First-principles data

compound & space group & case & method & result \\
\hline
CaCu3Sn4O12 & Im-3 & - & Boltzmann equation in the hybrid HSE06 & mean width of the phonons, as a share of their frequency, in HSE06 at 300 K 2.4 % \\
HfV$_2$O$_6$ (hafnium vanadium oxide) & Pmn2$_1$ & temperature: 300 & Boltzmann equation in the hybrid HSE06 & mean width of the phonons, as a share of their frequency, in HSE06 at 300 K 3.1 %; share of the lattice thermal conductivity that is tunnelling between modes in HSE06 at 300 K 15.07 % \\
GaV$_3$O$_9$ (gallium vanadium oxide) & C2/c & - & Boltzmann equation in the hybrid HSE06 & mean width of the phonons, as a share of their frequency, in HSE06 at 300 K 8.1 % \\
In$_2$Te (indium telluride) & P$\bar{3}$m1 & - & Boltzmann equation in the hybrid HSE06 & mean width of the phonons, as a share of their frequency, in HSE06 at 300 K 9.0 % \\
CrF3 & R-3c & - & Boltzmann equation in the hybrid HSE06 & mean width of the phonons, as a share of their frequency, in HSE06 at 300 K 1.5 % \\
LaAg$_3$S$_3$ (lanthanum silver sulfide) & R$\bar{3}$ & - & Boltzmann equation in the hybrid HSE06 & mean width of the phonons, as a share of their frequency, in HSE06 at 300 K 11.5 % \\
Sr2Sc2(B2O5)(BO3)2 & P-1 & - & Boltzmann equation in the hybrid HSE06 & mean width of the phonons, as a share of their frequency, in HSE06 at 300 K 9.2 % \\
wolframite-type MnMoO4 & P2/c & - & Boltzmann equation in the hybrid HSE06 & mean width of the phonons, as a share of their frequency, in HSE06 at 300 K 3.4 % \\